Simulation summary

Calculations on Zn2GaPN4 [I-4] with DD-RSH-CAM yield a calculated band gap by DD-RSH-CAM of 4.52 eV.
With DD-RSH-CAM, we obtain for Ca2NF [Pmmn] a calculated band gap by DD-RSH-CAM of 3.89 eV.
Calculations on PbF3 [Pmn21] with DD-RSH-CAM yield a calculated band gap by DD-RSH-CAM of 4.81 eV.
With DD-RSH-CAM, we obtain for K6MgTa2(PO4)6 [P-3] a calculated band gap by DD-RSH-CAM of 8.04 eV.